Calculated properties

CaSnSe2 (No. 166) was studied in r²SCAN, where its calculated band gap equals 1.27 eV.